First-principles data

| Formula | Space group | Case | Method | Substitution energy [eV] |
|---|---|---|---|---|
| Ta2HfC3 | No. 71 | silicon replacing carbon (site 1 of 2), in-plane biaxial strain of -1.5%, (001) orientation (pseudocubic {110}), 1-in-15 substitution | PET-OMat-S (machine-learned potential) | 4.33 |